First-principles data

Calculations on an O atom (bonded to 2 In and 2 Zn; 2.84 Å from the defect) at an O vacancy (charge 0; the missing O was bonded to 1 In and 2 Ga; nearest metals Ga at 1.6 Å, In at 1.7 Å, Ga at 2.4 Å, Zn at 2.6 Å and In at 3.4 Å) in amorphous InGaZnO_x (In/Ga/Zn molar ratio 3/1/1) with HSE06 on r2SCAN geometries (remark: such values missed their lab check; a learned potential made the glass) yield a ¹⁷O quadrupole coupling C_Q (eQV_zz/h) of 2.98 MHz.